Simulation summary

| Formula | Symmetry | System | Theory | Remark | Result |
|---|---|---|---|---|---|
| monoclinic hafnium oxide | P2$_1$/c, #14 | Mg–Y complex ($\mathrm{Mg_{Hf}}$–$\mathrm{Y_{Hf}}$), charge 0, spin 1/2, about C1 symmetry, nucleus: O with 3 Hf at 2.05 to 2.14 Å, 3.28 Å from the atom with the most spin | PBEsol on HSE06 geometries | - | isotropic ¹⁷O hyperfine coupling a -12.3 MHz; axial ¹⁷O hyperfine coupling b (A∥ = a + 2b) -17.3 MHz; quadrupole coupling eQVzz/h of ¹⁷O 1.03 MHz; net spin on the atom (in its Voronoi cell) 0.109 electrons |
| rutile GeO2 | P42/mnm | Si on Ge's site next to a vacancy of O, charge +1, spin 1/2, about C2v symmetry, nucleus: O with 3 Ge at 1.88 to 1.90 Å, 1.9 Å from the atom with the most spin, mean of 4 alike | r2SCAN on HSE06 geometries | this charge is never the stable one; in a test radical the isotropic part was over 25% off the all-electron value | isotropic ¹⁷O hyperfine coupling a -48.4 MHz; axial ¹⁷O hyperfine coupling b (A∥ = a + 2b) -5.47 MHz |
| α-quartz SiO2 | P3221 | B on Si's site next to interstitial K, charge +1, spin 1/2, about C1 symmetry, nucleus: O with 2 Si at 1.59 to 1.62 Å, 2.6 Å from the atom with the most spin | hybrid DFT (HSE06) | - | isotropic ¹⁷O hyperfine coupling a -2.23 MHz; axial ¹⁷O hyperfine coupling b (A∥ = a + 2b) -3.56 MHz; quadrupole coupling eQVzz/h of ¹⁷O -4.88 MHz; field-gradient asymmetry η 0.32; net spin on the atom (in its Voronoi cell) 0.016 electrons; net p spin on the atom (in its PAW sphere) 0.016 electrons |
| alpha-alumina | - | Ag replacing Al ($\mathrm{Ag_{Al}}$), charge -1, spin 1/2, about C1 symmetry, nucleus: O with 3 Al at 1.81 to 1.95 Å and 1 Ag at 2.02 Å, 2.02 Å from the atom with the most spin | hybrid DFT (HSE06) | - | isotropic ¹⁷O hyperfine coupling a -55.5 MHz; axial ¹⁷O hyperfine coupling b (A∥ = a + 2b) -26.4 MHz; net spin on the atom (in its Voronoi cell) 0.148 electrons; net s spin on the atom (in its PAW sphere) 0.007 electrons; net p spin on the atom (in its PAW sphere) 0.129 electrons |
| rutile TiO2 | P42/mnm | Ir on Ti's site, charge 0, spin 1/2, about C2h symmetry, nucleus: O with 3 Ti at 1.94 to 1.98 Å, 4.57 Å from the atom with the most spin, mean of 4 alike | r2SCAN on HSE06 geometries | in a test radical the isotropic part was over 25% off the all-electron value | isotropic ¹⁷O hyperfine coupling a -0.42 MHz; axial ¹⁷O hyperfine coupling b (A∥ = a + 2b) -0.60 MHz |
| bixbyite indium oxide | Ia$\bar{3}$, #206 | Ru replacing In ($\mathrm{Ru_{In}}$), charge +1, spin 1, on the In site with 6 O at a mean 2.18 Å, about Ci symmetry, nucleus: O with 1 Ru at 2.05 Å and 3 In at 2.19 to 2.25 Å, 2.05 Å from the atom with the most spin, mean of 2 alike | DD-PBE0 on HSE06 geometries | - | isotropic ¹⁷O hyperfine coupling a -0.13 MHz; axial ¹⁷O hyperfine coupling b (A∥ = a + 2b) -2.72 MHz; quadrupole coupling eQVzz/h of ¹⁷O -3.35 MHz; net spin on the atom (in its Voronoi cell) 0.020 electrons |
| hafnon (hafnium silicate) | - | Fe replacing Hf ($\mathrm{Fe_{Hf}}$), charge 0, spin 3, about C1 symmetry, nucleus: O with 1 Si at 1.63 Å, 1 Fe at 2.11 Å and 1 Hf at 2.26 Å, 2.11 Å from the atom with the most spin | PBEsol on HSE06 geometries | the ground state is unsure; not a gapped ground state in this method | isotropic ¹⁷O hyperfine coupling a -13.3 MHz; axial ¹⁷O hyperfine coupling b (A∥ = a + 2b) -1.24 MHz; net spin on the atom (in its Voronoi cell) 0.135 electrons |
| wurtzite zinc oxide | P6$_3$mc, #186 | S–vacancy complex ($\mathrm{S_{O}}$–$\mathrm{v_{O}}$), charge +1, spin 1/2, about Cs symmetry, nucleus: O with 4 Zn at 1.93 to 2.00 Å, 1.93 Å from the atom with the most spin, mean of 2 alike | PBEsol on HSE06 geometries | this charge is never the stable one | isotropic ¹⁷O hyperfine coupling a -10.7 MHz; axial ¹⁷O hyperfine coupling b (A∥ = a + 2b) -4.18 MHz; quadrupole coupling eQVzz/h of ¹⁷O -1.48 MHz; net spin on the atom (in its Voronoi cell) 0.027 electrons |
| cubic yttrium oxide | - | Ge–Ge complex ($\mathrm{Ge_{Y}}$–$\mathrm{Ge_{Y}}$), charge +1, spin 1/2, on the Y site with 6 O at a mean 2.28 Å and the Y site with 6 O at a mean 2.28 Å, about C1 symmetry, nucleus: O with 1 Ge at 1.89 Å and 3 Y at 2.37 to 2.47 Å, 1.89 Å from the atom with the most spin | DD-PBE0 on HSE06 geometries | this charge is never the stable one | isotropic ¹⁷O hyperfine coupling a -64.3 MHz; axial ¹⁷O hyperfine coupling b (A∥ = a + 2b) -16.8 MHz; quadrupole coupling eQVzz/h of ¹⁷O -5.04 MHz; net spin on the atom (in its Voronoi cell) 0.106 electrons |
| ordered Hf$_{0.5}$Zr$_{0.5}$O$_2$ | Pc, #7 | C–F complex ($\mathrm{C_{O}}$–$\mathrm{F_{O}}$), polar orthorhombic phase, Hf and Zr in alternate (001) planes, charge 0, spin 1/2, on the O site with 1 Hf and 2 Zr at a mean 2.11 Å and the O site with 2 Hf and 2 Zr at a mean 2.19 Å, about C1 symmetry, nucleus: O with 2 Hf at 2.07 to 2.12 Å and 1 Zr at 2.14 Å, 4.3 Å from the atom with the most spin | DD-PBE0 on HSE06 geometries | this charge is never the stable one | isotropic ¹⁷O hyperfine coupling a -10.7 MHz; axial ¹⁷O hyperfine coupling b (A∥ = a + 2b) -3.09 MHz; quadrupole coupling eQVzz/h of ¹⁷O 1.74 MHz; net spin on the atom (in its Voronoi cell) 0.018 electrons |
| cassiterite (tin dioxide) | - | Y replacing Sn ($\mathrm{Y_{Sn}}$), charge 0, spin 1/2, about Cs symmetry, nucleus: O with 2 Sn at 2.14 to 2.15 Å and 1 Y at 2.38 Å, with the most spin | PBEsol on HSE06 geometries | - | isotropic ¹⁷O hyperfine coupling a -15.4 MHz; axial ¹⁷O hyperfine coupling b (A∥ = a + 2b) -59.9 MHz; quadrupole coupling eQVzz/h of ¹⁷O -3.46 MHz; net spin on the atom (in its Voronoi cell) 0.420 electrons |
| β-Ga2O3 | C2/m | Br on O's site, charge +2, spin 1/2, on the O site with 3 Ga at a mean 1.91 Å, about C1 symmetry, nucleus: O with 3 Ga at 1.93 to 2.16 Å, with the most spin | DD-PBE0 on HSE06 geometries | this charge is never the stable one | isotropic ¹⁷O hyperfine coupling a -74.2 MHz; axial ¹⁷O hyperfine coupling b (A∥ = a + 2b) -104 MHz; quadrupole coupling eQVzz/h of ¹⁷O -9.60 MHz; net spin on the atom (in its Voronoi cell) 0.656 electrons |